First-principles data

Q: What does DFT (r2SCAN) give for the (101) face of CuAl2-type chromium diantimonide [I4/mcm] (thickness t = 10.8 Å)?
A: The net magnetic moment μ is 1.0 μB per atom.

Task: estimate the DFT (PBEsol) result for the (010) surface of HfVO4 [Cmmm] (13.2 Å film).
Answer: net magnetic moment μ 0.2 μB per atom

Q: What does DFT (LDA) give for Co2FePd2 [C2/m]?
A: The net magnetic moment μ is 1.4 μB per atom.

Task: estimate the AM05 result for a (10-10)-oriented film of CrPdSb2 (≈7 Å thick, Sb → Si substitution at the outermost Sb sites).
Answer: net magnetic moment μ 0.8 μB per atom

Task: estimate the MS2 result for Mo3IrO8 [P2/m].
Answer: net magnetic moment μ 0.4 μB per atom

Task: estimate the DFT (PBE) result for CoFe2Ni [P4/mmm].
Answer: net magnetic moment μ 2.0 μB per atom

Task: estimate the DFT (LDA) result for FePtNi6 [Fm-3m].
Answer: net magnetic moment μ 0.9 μB per atom

Q: What does hybrid DFT (HSE06) give for O6RuSr2Zr [I4/m]?
A: The net magnetic moment μ is 0.2 μB per atom.

Task: estimate the PW91 result for the (111) face of face-centered cubic cobalt metal (thickness t = 8.1 Å).
Answer: net magnetic moment μ 1.7 μB per atom

Q: What does DFT (PBE) give for CaO6RuSrTi [Pmmm]?
A: The net magnetic moment μ is 0.0 μB per atom.

Task: estimate the PBE+D3(BJ) result for a sheet of VSnS4 [C2/m] (2 layers).
Answer: net magnetic moment μ 0.1 μB per atom

Q: What does DFT (PBE) give for B31 manganese monophosphide?
A: The net magnetic moment μ is 0.7 μB per atom.
Measurements on it find a saturation moment per atom of 0.65 μB (single crystal, 0 K).